First-principles data

We ran optB88-vdW//r2SCAN+rVV10 on the reaction [C2H5O]* + Hf(MeCp)2Me(OMe) → Me* + [C2H5O]Hf(MeCp)2(OMe) (Hf(MeCp)2Me(OMe) = methoxo(methyl)bis(methylcyclopentadienyl)hafnium) at a full inhibitor layer of ethanol (bound by EtOH → C2H5O* + ½ H2; 6.7 per nm²), less one molecule per cell, on pristine W(110) (cell footprint 1.48 nm²) (remark: not checked against measurements; a higher saddle may lie on the way; an inhibitor lifts off the surface, over an unknown barrier; includes a rearrangement of the surface; the reference layer relaxed to a lower form; the top may be a constrained point on the way into the layer) and found that its E$_{TS}$ − E(separated reactants) is 1.85 eV. We ran HSE06 on O interstitial in an amorphous In-Zn mixed oxide (In:Zn = 5:1 by moles of metal) (site geometry at q = 0: peroxide, O(1)–In 2.26, 2.33 Å, O(2)–Zn 2.06 Å, O(2)–In 2.29, 2.36 Å) (remark: a learned potential made the glass; not checked against measurements, and a related check on crystals missed; a single hole may be bound too weakly; one site in one model) and found that its E$_{c}$ − ε(0/-) is 0.05 eV, its E$_{c}$ − ε(-/2-) is 0.74 eV, its ε(0/-) − E$_{v}$ is 1.71 eV and its ε(-/2-) − E$_{v}$ is 1.02 eV. When the loss of one H atom from adsorbed CH$_{2}$NH$_{2}$ to the Co/Si-terminated CoSi$_{2}$(110) surface, leaving CH$_{2}$NH* and H* is calculated with rev-vdW-DF2 (remark: this method missed its lab check), the energy barrier for the surface reaction from the adsorbed initial state is 0.82 eV. When an ordered monolayer of the thiol C11H22S (R-SH → RS* + H*, R = undec-10-enyl, H* on a surface anion) on bare α-Al2O3(0001) is calculated with rev-vdW-DF2 (remark: not checked against measurements; a small difference, which magnifies errors), the reaction energy ΔE$_{r}$ per molecule inserted into the monolayer (from 2.56 to 3.41 molecules/nm², negative if downhill) is -2.0 eV and the reaction energy ΔE$_{r}$ per molecule inserted into the monolayer (from 3.41 to 5.11 molecules/nm², negative if downhill) is -2.2 eV. When Ir2 cluster on Cu(100) (adsorbed without reacting with the surface) is calculated with RPBE (remark: the same calculation in r2SCAN+rVV10 missed its lab check), the energy of the heaped or upright form less the flat-lying form is 1.89 eV. When one substitutional aluminum atom on the titanium sublattice 4.6 Å beneath the Si/Ti-terminated (131) facet of TiSi$_{2}$ in the C54 structure (c > b > a cell setting) is calculated with BEEF-vdW on rescaled rev-vdW-DF2 geometries (remark: the same calculation in rev-vdW-DF2 missed its lab check on pure metals), the energy to replace one titanium atom with aluminum using the elemental solids as reservoirs is 2.66 eV. When regular Si-O bond near the a-HfO$_{2}$/a-SiO$_{2}$ interface (1.3 Å into the amorphous SiO2 from interface 1, total charge 0, reaction: Si-O + H2 → Si-H + H-O) is calculated with r2SCAN+rVV10 (remark: one path at one site in one model; not checked against measurements), the E$_{TS}$ − E$_{IS}$ is 3.93 eV. When LaPdCd (P$\bar{6}$2m) (r2SCAN-relaxed structure) is calculated with LAK + Boltzmann transport with a constant relaxation time (remark: the same calculation in r2SCAN missed its lab check on Hall coefficients for a constant mean free path), the ordinary R$_{H}$ at 295 K (H ∥ a, low-field limit, negative if electron-like) is -3.80 ×10⁻¹⁰ m³/C, the low-field ordinary Hall coefficient R$_{H}$ at 295 K for B ∥ c is -2.51 ×10⁻¹⁰ m³/C and the orientationally averaged weak-field ordinary Hall coefficient at 295 K is -3.37 ×10⁻¹⁰ m³/C. We ran rev-vdW-DF2//r2SCAN+rVV10 on the reaction RuCp2 → C10H9Ru* + H* (by C-H scission; RuCp2 = bis(cyclopentadienyl)ruthenium) at a full inhibitor layer of 3-hexyne (bound by hexyne → C6H9* + ½ H2; 3.2 per nm²) on pristine Ru(0001) (cell footprint 1.57 nm²) (remark: not checked against measurements; a higher saddle may lie on the way; the inhibitors move aside, over an unknown barrier) and found that its E$_{TS}$ − E(separated reactants) is 2.53 eV, its activation barrier from the adsorbed state is 3.10 eV and its change in transition-state energy on inhibition, inhibited minus uninhibited, most favourable site on each surface is 4.25 eV. We ran PBEsol on tin cluster (n = 3) on a bare TiN(111) substrate with an titanium-terminated surface (lowest total energy among the structures sampled, no cluster-surface reaction) (remark: the same calculation in r2SCAN+rVV10 missed its lab check; a much lower form may have been missed; the slab's magnetism may be an artefact) and found that its E$_{b}$ = [n E$_{adatom}$/slab − E$_{cluster}$/slab − (n − 1) E$_{slab}$]/n is 0.21 eV. We ran ωB97M-V without VV10//ωB97X-D3(BJ) on gaseous SnBrI3 (name: bromotriiodotin) and found that its μ is 0.71 D. When H_i in low-density a-InGaZnO$_{4}$ (ρ = 5.53 g/cm³) (sample #4, 168 atoms) is calculated with HSE06 (relaxed in HSE06) + transition-state theory with r2SCAN prefactors (remark: a learned potential made the glass; the activation energy is too high, to judge by measurements; corrected for the glass's own relaxation), the E$_{a}$(D) of the defect (q = +1, 100–400 °C) is 1.23 eV and the log10 of the diffusion pre-exponential factor D$_{0}$ in cm²/s, charge state +1, 100 to 400 °C is -2.0.